Simulation summary

Calculations on an isolated pair of neutral Si and Cr atoms (lowest electronic state found, spin-unrestricted) with scalar-relativistic PBE0 (remark: unlike r2SCAN's) yield a net number of unpaired spins (0.8 Å apart) of 2 and a net number of unpaired spins (1 Å apart) of 4.

Calculations on Li₂Ni₁₂P₇ (P6̄, No. 174) (r2SCAN structure) with PBEsol + Boltzmann transport with a constant relaxation time (remark: the same calculation in r2SCAN missed its lab check on Hall coefficients for a constant mean free path; a component's sign depends on the scattering that is assumed; so anisotropic that a polycrystal's value can lie far from the mean) yield an ordinary weak-field Hall coefficient at 295 K (negative if electron-like) (field along a) of 5.87 ×10⁻¹⁰ m³/C, an ordinary weak-field Hall coefficient at 295 K (negative if electron-like) (field along c) of -3.05 ×10⁻¹⁰ m³/C and an ordinary weak-field Hall coefficient at 295 K (negative if electron-like) (averaged over directions) of 2.90 ×10⁻¹⁰ m³/C.

Calculations on gaseous SeH(NEtMe) with PBE0-D3(BJ) yield a dipole moment of 1.39 D, a HOMO energy of -6.65 eV, a calculated HOMO-LUMO gap of 6.35 eV, a zero-point energy of 310.4 kJ/mol, a standard entropy at 298 K of 354 J/(mol K) and a harmonic wavenumber of the strongest infrared band of 2966 cm-1.

With RPBE on r2SCAN geometries, we obtain for Ge on Ni's site at the antiphase boundary on (112) in NiAl (Pm-3m) (with a shift of 1/2[11-1]) (remark: not checked against measurements; may be too low, as whole planes slid) a segregation energy (on the site nearest the fault plane, negative if bound) of -0.970 eV.

Calculations on the point defect V_Os in OsSi (Pm3̄m, No. 221) with r2SCAN (remark: not checked against measurements; uses lower magnetic states in which it wasn't relaxed; an unusually small prefactor, for which the harmonic approximation is untested) yield a Vineyard attempt frequency of 0.081 THz.

With HSE06, we obtain for O-vacancy defect near the interface of an amorphous SiO₂ film on amorphous InGaZnO₄ (3.0 Å into the amorphous SiO2 from interface 2, at a site bonded to 2 Si) (remark: one site in one model; one charge is only metastable; not converged with the cell's size; this method missed its lab check) a transition level above valence band of amorphous SiO2 (+2/0) of 5.11 eV and a transition level below conduction band of amorphous SiO2 (+2/0) of 2.36 eV.

With HSE06 ΔSCF on r2SCAN+rVV10 geometries, we obtain for a surface Al atom (bonded to 6 O; 0.7 Å below the adsorbate-free surface's top heavy atom) beside reacted SiCl4 (split into Cl3Si (on Al and O) and Cl (on Al)) on clean α-Al₂O₃(0001) slab (coverage 0.73 per nm²) (remark: its lab check passed, but had no case like this; other products may be lower) a core-level Al 2p3/2 binding-energy shift (relative to the substrate's own line) of 0.19 eV.

With RPBE on rescaled rev-vdW-DF2 geometries, we obtain for the Si-terminated tetragonal WSi₂(112) surface with one Si atom at 2.5 Å depth replaced by Sn (remark: the same calculation in rev-vdW-DF2 missed its lab check on pure metals) a substitution energy (Sn taken from solid α-Sn, Si returned to solid Si) of 2.48 eV and a segregation energy (from the like site 4.4 Å deep, negative if this site is favored) of 0.30 eV.

With HSE06, we obtain for hydrogen interstitial (H_i) in low-density amorphous InGaZnO₄, density 5.24 g/cc (mean over 5 sites with 2 Zn around the site) (remark: a learned potential made the glass; probably too shallow; leaves out levels buried in the valence band) a filled Kohn-Sham level of H relative to the conduction band minimum (charge -1) of -2.03 eV.

Calculations on the point defect Fe_Si in α-quartz SiO₂ (net spin 5 μB at charge -1 and 4 μB at charge -2) with DD-r2SCAN yield a transition level above valence band (-1/-2) of 8.95 eV and a transition level below conduction band (-1/-2) of 1.64 eV.

With RPBE//rev-vdW-DF2, we obtain for CHCHCHCHC* + O* → CCHCHCHC* + OH* on Ru(101̄1) (remark: not checked against measurements) a reaction energy (each species adsorbed separately) of 0.27 eV.

With RPBE, we obtain for the point defect Ni_Cu in CuAl (C2/m, No. 12) (the 4i Cu site whose nearest neighbor is Al at 2.38 Å, cell with β = 125°) (remark: not checked against measurements) a formation energy relative to that of Ni's most stable site (extreme Cu-rich limit, where a native defect costs no energy) of 0.00 eV, a formation energy relative to that of Ni's most stable site (extreme Al-rich limit, where a native defect costs no energy) of 0.00 eV and a formation energy relative to that of Ni's most stable site (chemical potentials midway between their two extremes) of 0.00 eV.